First-principles data

Q: What does r2SCAN+rVV10 give for monoclinic Sr12As5N2 (space group C2/m)?
A: The mean Bader charge (Sr) is 1.27 e, the mean Bader charge (As) is -2.22 e and the mean Bader charge (N) is -2.04 e.

Task: estimate the DFT (r2SCAN) result for orthorhombic thulium iron silicide (TmFe4Si2) (space group Pnnm).
Answer: mean Bader basin volume (Tm) 14.3 Å³, mean Bader basin volume (Fe) 12.6 Å³ and mean Bader basin volume (Si) 16.4 Å³

Task: estimate the DFT (r2SCAN) result for ScNiAuZn (space group F-43m).
Answer: plasma frequency 6.08 eV, rms Fermi velocity 6.59 ×10⁵ m/s and resistivity times mean free path 8.95 ×10⁻¹⁶ Ω m²

Task: estimate the DFT (r2SCAN) result for triclinic LiPuO2(AsO4) (space group P-1).
Answer: field gradient Vzz (Li) 0.141 ×10²¹ V/m², field gradient's asymmetry (Li) 0.55, quadrupole coupling size (Li) 0.137 MHz, highest NQR line (Li) 0.072 MHz, field gradient Vzz (As) -1.00 ×10²¹ V/m² and field gradient's asymmetry (As) 0.72